Crystal	Symmetry	System	Method	Vacuum work function [eV]
Mg-La-Al compound MgLa<sub>2</sub>Al	No. 225	(110) facet, 10.8 Å film	r2SCAN+SOC	3.04
uranium copper arsenide U<sub>2</sub>Cu<sub>4</sub>As<sub>5</sub>	No. 139	(101) facet, 11.7 Å film	DFT (PBEsol)	4.27
NbFeSe2	P21/c	sheet, 1 layer	HSE06+D3(BJ)	4.76
Hf-Pd-Au compound HfPd<sub>2</sub>Au<sub>6</sub>	No. 12	(100) facet, 11.7 Å film	HSE06 hybrid DFT	4.55
Ru-Rh compound RuRh<sub>3</sub>	No. 139	(100) facet, 9.4 Å film	r2SCAN meta-GGA	5.02
Fe-Co-Al compound Fe<sub>2</sub>Co<sub>2</sub>Al	No. 166	(0001) facet, 8.3 Å film	DFT (PBEsol)	4.25
CaIr2In7	I4/mmm	(100) surface, 9.1 Å film	r2SCAN meta-GGA	4.08
Sc5Pt4Zn	P4/mmm	(101) surface, 13.0 Å film	r2SCAN+rVV10	3.97
Zr4GaSi	-	(101) film, about 8 Å thick (on the ordered crystal's own axes), with Al for the outermost Ga	DFT (PBEsol)	3.60
barium arsenide Ba<sub>5</sub>As<sub>2</sub>	No. 15	(001) facet, 12.9 Å film	r2SCAN meta-GGA	2.41
Zr2Ta3Ge4	P21/c	(010) surface, 13.9 Å film	r2SCAN+SOC	3.63
Ca-Cu-Ga compound Ca<sub>2</sub>Cu<sub>2</sub>Ga	-	thin film exposing the (100) face, about 8 Å thick, with Ba for the outermost Ca	GAM	2.29